Calculations on cubic Hf3SiC (#221) with HSE06 hybrid DFT yield a formation energy per atom of -0.4 eV atom⁻¹. Calculations on tetragonal MgBaAsF (#129) with HSE06 hybrid DFT yield a calculated smallest direct gap of 2.227 eV. Calculations on K2LuInO4 (P2/m) with r2SCAN meta-GGA yield a lowest optical-branch frequency at the BZ center (negative for an imaginary mode) of 104.6 cm⁻¹, an orientationally averaged electronic relative permittivity εr,∞ of 3.530 and a n∞ (orientational average) of 1.879. Calculations on tetragonal Ag5BrI4 (#139) (biaxially strained by +2% in the (110) plane, cell otherwise fixed) with r2SCAN meta-GGA yield an average nearest-neighbour interatomic distance of 2.978 Å, a min. Br–1NN distance of 2.913 Å and a longest Br bond length in the first coordination shell of 3.102 Å.